Simulation summary

Within r2SCAN+rVV10 with HSE06 band edges, cubic CaF2 (111) covered by tetragonal WSi2 (110) (remark: this method failed a lab check: a barrier's change between two metals on one substrate) is found to have an n-type SBH of 3.01 eV and a p-type SBH of 6.48 eV.
orthorhombic Ca2SnO4 (010) covered by rhombohedral Bi4Se3 (0001) was studied in r2SCAN+rVV10 with HSE06 band edges (remark: this method failed a lab check: a barrier's change between two metals on one substrate), where its n-type SBH equals 1.66 eV and its p-type SBH equals 2.82 eV.
monolayer SnS on Ag(111) was studied in r2SCAN+rVV10 with HSE06 band edges (remark: this method failed a lab check: a barrier's change between two contacts, against spectra), where its n-type SBH equals 0.839 eV and its p-type SBH equals 1.30 eV.
Within r2SCAN+rVV10 with HSE06 band edges, orthorhombic CaSc2O4 (001) covered by tetragonal TaMoN (001) (remark: this method failed a lab check: a barrier's change between two metals on one substrate) is found to have an n-type SBH of 0.935 eV and a p-type SBH of 4.26 eV.
Ag(001) on BeAl2O4(101) (olivine structure) was studied in r2SCAN+rVV10 with HSE06 band edges, where its n-type SBH equals 4.62 eV.
Fm-3m Au(111) on Fm-3m YN(100) was studied in r2SCAN+rVV10 with HSE06 band edges (remark: this method failed a lab check: a barrier's change between two metals on one substrate), where its n-type SBH equals 0.130 eV and its p-type SBH equals 0.934 eV.
Within r2SCAN+rVV10 with HSE06 band edges, orthorhombic SnWO4 (010) covered by cubic Cu (110) (remark: this method failed a lab check: a barrier's change between two metals on one substrate) is found to have an n-type SBH of 0.264 eV and a p-type SBH of 1.51 eV.
Within r2SCAN+rVV10 with HSE06 band edges, tetragonal BaO2 (110) covered by orthorhombic Mo2C (010) (remark: this method failed a lab check: a barrier's change between two metals on one substrate) is found to have an n-type SBH of 0.778 eV and a p-type SBH of 3.08 eV.
cubic ScNiBi (110) covered by cubic Cu (110) was studied in r2SCAN+rVV10 with HSE06 band edges (remark: this method failed a lab check: a barrier's change between two metals on one substrate), where its n-type SBH equals 0.315 eV and its p-type SBH equals -0.111 eV.
Within r2SCAN+rVV10 with HSE06 band edges, orthorhombic Ca3Ti2O7 (100) covered by cubic Nb (100) (remark: this method failed a lab check: a barrier's change between two metals on one substrate) is found to have an n-type SBH of 0.272 eV and a p-type SBH of 3.76 eV.
Within r2SCAN+rVV10 with HSE06 band edges, P-3m1 HfTe2(0001) on P-3m1 SrZn2P2(0001) (remark: this method failed a lab check: a barrier's change between two metals on one substrate) is found to have an n-type SBH of 1.39 eV and a p-type SBH of 0.0579 eV.
1L-WSe2 supported on Pt (110) was studied in r2SCAN+rVV10 with HSE06 band edges (remark: this method failed a lab check: a barrier's change between two contacts, against spectra), where its n-type SBH equals 1.01 eV and its p-type SBH equals 0.739 eV.